According to PBEsol, Al4GaAs5 [I-4] (remark: doubtful) has a mean electron mass of 0.32 m_e.